GGA-PBEsol predicts that the (001) facet of aluminium (film thickness 14.1 Å) has an average nearest-neighbor distance of 2.829 Å, a film thickness measured between the outermost atomic centers of 12.03 Å and a closest atom–atom distance of 2.818 Å.
r2SCAN+D3(BJ) gives an ultrathin sheet of bismuth tellurium iodide (P6₃mc, no. 186) (2-layer slab) an average nearest-neighbor distance of 3.118 Å, a height difference Δz between the highest and lowest atoms of 10.86 Å and a mean interlayer distance of 7.074 Å.